Computed values

Pt2Pd2Fe3Co3 [No. 25], SL with (m, n) = (1, 1) by r2SCAN => density of states within about 0.4 eV of the Fermi level 0.750 states/eV per atom, spin polarisation near the Fermi level -61.52 %, largest spin moment on one atom 3.118 μB
MnCdSe2 [No. 164], SL with (m, n) = (1, 1) by PBEsol => net moment 1.23 μB per atom
Ag2GeSTe2 [Cmc21] by PET-OMat-S (machine-learned potential) => volume 28.7 Å³ per atom
Hf2RuRh [No. 123], SL with (m, n) = (1, 1) by PBEsol => volume 16.8 Å³ per atom
ordered Ta0.5Nb0.5S2 [No. 164], SL with (m, n) = (2, 2) by r²SCAN+D3(BJ) => density 5.750 g/cm³, mean distance to the nearest neighbour 2.468 Å, lattice constant a 3.367 Å, lattice constant c 23.66 Å, mean distance from Nb to its 6 nearest neighbours 2.472 Å, mean distance from Ta to its 6 nearest neighbours 2.465 Å
Ni4Si [No. 87] by PBEsol => lattice constant a 5.419 Å, lattice constant c 3.535 Å, density 8.409 g/cm³, mean distance to the nearest neighbour 2.410 Å, mean distance from Ni to its 12 nearest neighbours 2.449 Å
LaPdGa2Si [Imm2] by r2SCAN => energy of formation -0.79 eV per atom
WNiRh [No. 38], SL with (m, n) = (1, 1) by WC => calculated band gap 0.00 eV
Ta2Cu3Ni3 [P-6m2] by MACE-MPA-0 (machine-learned potential) => volume 12.9 Å³ per atom
Sc4CoZnAl2 [No. 166] by PBEsol => energy of formation -0.39 eV per atom
MgYCuAs2 [No. 156] by mBJ => mean electron mass 0.56 electron masses
NbMoSe4 [No. 160], SL with (m, n) = (1, 1) by LDA => volume 20.1 Å³ per atom
Ni2BC [Amm2], 3 + 3 superlattice by PET-OMat-S (machine-learned potential) (remark: doubtful: the cell is unstable against strain in DFT) => bulk modulus 216 GPa
RhSn2 [No. 64] by PBEsol => density of states within about 0.4 eV of the Fermi level 0.367 states/eV per atom
ordered Pt2AgIn0.5Ga0.5 [No. 123], SL with (m, n) = (1, 1) by r2SCAN => energy of formation -0.36 eV per atom
MnFeNi4GaSi [P4mm], 2 + 2 superlattice by MACE-MPA-0 (machine-learned potential) => energy of formation -0.31 eV per atom